First-principles data

KTlSiF6 (F-43m) by r²SCAN -> atomic volume 15.8 A^3/atom
BaMg2Pt2 (I4/mmm), (112) surface by r²SCAN -> specific surface energy 0.83 J/m²